First-principles data

formula, space group, functional, result
monoclinic PaRbI6, C2/m, r²SCAN+rVV10, ⟨V_Bader⟩(Rb) 33.1 Å³; ⟨V_Bader⟩(Pa) 20.7 Å³; ⟨V_Bader⟩(I) 53.2 Å³
rhombohedral Bi2SrSe4, R-3m, r²SCAN+rVV10, ⟨V_Bader⟩(Sr) 19.0 Å³; ⟨V_Bader⟩(Bi) 24.6 Å³; ⟨V_Bader⟩(Se) 34.6 Å³
Cr2Pd9Ag, P4/mmm, r²SCAN, ⟨V_Bader⟩(Cr) 10.6 Å³; ⟨V_Bader⟩(Pd) 15.9 Å³; ⟨V_Bader⟩(Ag) 15.0 Å³
rhombohedral Au17Ca2, R-3m, r²SCAN, ⟨V_Bader⟩(Ca) 14.6 Å³; ⟨V_Bader⟩(Au) 20.2 Å³
Cs3Cu2Br5, Pnma, r²SCAN+rVV10, ⟨V_Bader⟩(Cs) 38.3 Å³; ⟨V_Bader⟩(Cu) 15.1 Å³; ⟨V_Bader⟩(Br) 39.6 Å³
Ba2MgAg3As4, P-4m2, r²SCAN, ⟨V_Bader⟩(Ba) 26.6 Å³; ⟨V_Bader⟩(Mg) 7.2 Å³; ⟨V_Bader⟩(Ag) 21.1 Å³; ⟨V_Bader⟩(As) 28.4 Å³
rhombohedral CuNi2La, R-3m, r²SCAN, ⟨V_Bader⟩(La) 22.8 Å³; ⟨V_Bader⟩(Ni) 15.6 Å³; ⟨V_Bader⟩(Cu) 16.0 Å³
monoclinic GaAu6Y, C2/m, r²SCAN, ⟨V_Bader⟩(Y) 13.5 Å³; ⟨V_Bader⟩(Au) 20.2 Å³; ⟨V_Bader⟩(Ga) 12.9 Å³